low-cristobalite SiO2(101) carrying 4.9 single (Q³) SiOH groups per 100 Å², reaction Zn-O-H* + ZrCl4 → Zn-O-ZrCl3* + HCl (next cycle's ligand exchange; following O-H* + ZnMe2 → O-ZnMe* + CH4 and then O-ZnMe* + H2O → O-Zn(OH)* + CH4; the grafted Zn is bonded to one O and one OH of the surface), 1.63 nm² supercell by rev-vdW-DF2//r2SCAN+rVV10 (remark: not checked against measurements) => ΔE_ads of the pre-reaction complex (negative when bound) -1.53 eV, net energy change from isolated reactants to isolated products -0.32 eV, reaction energy at the best site found, after byproduct desorption and relative to the separated reactants -0.36 eV, reaction energy ΔEr before product desorption, referenced to the separated reactants -0.74 eV, gaseous product desorption energy 0.43 eV
Si(110), with one H on each top Si atom, etch step (*Si)(*SiH)2Si• + XeF2(g) → (*Si)(*SiH)2SiF + XeF(g) (the dangling bond taking F from XeF2), 1.25 nm² cell by rev-vdW-DF2//r2SCAN+rVV10 (remark: not checked against measurements) => ΔE_ads prior to reaction (< 0 when bound) -0.32 eV